First-principles data

1. Ta3W3Mo2 in Immm, +2.4% uniaxial strain along [001], other dimensions held: EAM (force field) strain energy 11.35 meV per atom, uniaxial stress σ (positive in tension) 8.985 GPa
2. AlTi2C MAX phase in No. 194, (10-10) in-plane biaxial strain of +4.5%, no out-of-plane cell relaxation: SevenNet-l3i5 (machine-learned potential) strain energy 50.84 meV per atom, avg. in-plane stress (+ = tension) 11.69 GPa
3. Sr3Al2Ge2 in Immm, -1.5% biaxial strain in the (100) plane: PET-OMAD-S (machine-learned potential) strain energy 3.401 meV per atom, avg. in-plane stress (+ = tension) -1.357 GPa
4. zircon VGdO4, (100) plane strained biaxially by -1.5%: PET-OMat-S (machine-learned potential) strain energy 6.017 meV per atom, avg. in-plane stress (+ = tension) -4.662 GPa
5. Au2V in No. 63, (010) plane strained biaxially by +1.2%: MACE-MPA-0 (machine-learned potential) (remark: doubtful) strain energy 4.055 meV per atom, avg. in-plane stress (+ = tension) 3.144 GPa
6. ordered NiGe0.5Si0.5 in No. 26, +1.6% [100] uniaxial strain: DFT-PBEsol strain energy 0.922 meV per atom, uniaxial stress σ (positive in tension) 1.412 GPa
7. Zn7HgSe7Te in P3m1, +1% uniaxial strain along [0001]: DFT (r2SCAN) strain energy 0.710 meV per atom, uniaxial stress σ (positive in tension) 0.985 GPa
8. wolframite-type WMgO4 in No. 13, [010] axis strained by -1.5%, remaining dimensions unchanged: SCAN strain energy 2.248 meV per atom, uniaxial stress σ (positive in tension) -3.983 GPa
9. GaZnNi4Hf2 in No. 164, -1.6% [1-100] uniaxial strain: PET-OMat-S (machine-learned potential) strain energy 2.005 meV per atom, uniaxial stress σ (positive in tension) -2.848 GPa
10. TaP in No. 63, (001) in-plane biaxial strain of +2%, no out-of-plane cell relaxation: SevenNet-0 (machine-learned potential) (remark: doubtful: it relaxed to a cell whose proportions differ from the given one's by over 8%) strain energy 16.43 meV per atom, avg. in-plane stress (+ = tension) 8.156 GPa
11. Sn4SO7 in R3, +3% shear strain between [0001] and [1-100]: DFT (r2SCAN) strain energy 2.932 meV per atom, shear stress τ 2.597 GPa
12. BiAlMg2O6 in No. 146, (0001) in-plane biaxial strain of +1.6%, no out-of-plane cell relaxation: DFT (r2SCAN) strain energy 6.574 meV per atom, avg. in-plane stress (+ = tension) 6.483 GPa
13. Ta2Ba4O9 in No. 176, +2.4% [1-100] uniaxial strain: DFT-PBEsol strain energy 2.727 meV per atom, uniaxial stress σ (positive in tension) 2.189 GPa
14. Pt2Si3 in P63/mmc, +3% biaxial strain in the (10-10) plane, other dimensions held: DFT (r2SCAN) (remark: doubtful) strain energy 34.42 meV per atom
15. B2 AlIr in No. 221, [110] axis strained by +3%, remaining dimensions unchanged: MS1 strain energy 15.56 meV per atom, uniaxial stress σ (positive in tension) 11.87 GPa
16. pyrite-type SiN2, -2.4% [001] uniaxial strain: DFT-PBEsol strain energy 10.20 meV per atom, uniaxial stress σ (positive in tension) -18.97 GPa
17. orthorhombic tridymite (SiO2) in No. 20, (010) plane strained biaxially by +1.6%: DFT-PBEsol strain energy 0.610 meV per atom, avg. in-plane stress (+ = tension) 0.478 GPa
18. CoPdNi2Si4 in Pm, +3% biaxial strain in the (001) plane, other dimensions held: GFN1-xTB (tight binding) strain energy 19.36 meV per atom, avg. in-plane stress (+ = tension) 6.852 GPa
19. In6AlSb7 in R3m, +0.75% uniaxial strain along [1-100]: DFT-PBEsol strain energy 0.335 meV per atom, uniaxial stress σ (positive in tension) 0.433 GPa
20. ScPtAuCu in Pmmm, +2.25% biaxial strain in the (001) plane: SevenNet-0 (machine-learned potential) strain energy 7.993 meV per atom, avg. in-plane stress (+ = tension) 3.514 GPa
21. cubic Cu3N, (110) plane strained biaxially by +1.6%: DFT-PBEsol strain energy 3.744 meV per atom, avg. in-plane stress (+ = tension) 2.772 GPa
22. Ga6AlAs6Sb in R3m, +3% biaxial strain in the (11-20) plane: DFT (r2SCAN) strain energy 18.61 meV per atom, avg. in-plane stress (+ = tension) 4.117 GPa
23. SrRu2O6 in P-31m, +0.75% biaxial strain in the (11-20) plane: DFT-PBEsol strain energy 0.492 meV per atom, avg. in-plane stress (+ = tension) 0.901 GPa
24. Na2PtC6N6 in P-31m, +1% biaxial strain in the (0001) plane: DFT-PBEsol strain energy 0.099 meV per atom, avg. in-plane stress (+ = tension) 0.197 GPa